Simulation summary

We ran r²SCAN+rVV10 on wurtzite ZnO with 8.33% Li on the cation sublattice compensated by V_O on 4.17% of O sites (stress-free, one quasi-random Zn44Li4O46 cell) and found that its Q_Bader(Zn), mean is 1.28 e, its Q_Bader(Li), mean is 0.89 e and its Q_Bader(O), mean is -1.30 e.
We ran r²SCAN+rVV10 on wurtzite ZnO with 25% Be on the cation sublattice ((0001) film at -3% biaxial strain, one quasi-random Zn36Be12O48 cell) and found that its Q_Bader(Zn), mean is 1.28 e, its Q_Bader(Be), mean is 1.76 e and its Q_Bader(O), mean is -1.40 e.